Calculated properties

At the ωB97M-V/C-PCM//B3LYP-D4 level, the aqueous cleavage of the Si-H bond of SiH(CH3)2-H (a cluster model of hydrogen-rich SiC or SiCO) by HF2⁻ (3 further explicit waters, etchant at 1 mol/L, direct path with no adduct) (remark: this method missed its lab check) shows a G(reactant complex) − G(separated reactants) at 25 °C of 38.2 kJ/mol, a relative Gibbs free energy of the TS for Si–F formation, Si–H cleavage and H transfer at 25 °C (separated reactants = 0) of 95.4 kJ/mol and a Gibbs energy ΔG of the post-reactive complex relative to the reactants at infinite separation (25 °C) of -35.8 kJ/mol.